Si0.5Ge0.5(100)-(2×1):H with one H per dimer atom, Si atom (in C4H12NSi; bonded to 2 H and N, and to Si of the surface) of the adsorbed product of the step Si-H* + SiH2(NEt2)2 → Si-SiH2(NEt2)* + HNEt2, coverage 0.82 × 10¹⁴ cm⁻² / PBEsol ΔSCF on r2SCAN+rVV10 geometries (remark: its lab check passed, but had no case like this; one random arrangement of the alloy; the product may have lower forms) / EB(Si 2p3/2) (adsorbate-free surface E_vac = 0, calibrated to one experimental line): 104.86 eV / ΔEB(Si 2p3/2) relative to the substrate line: 0.78 eV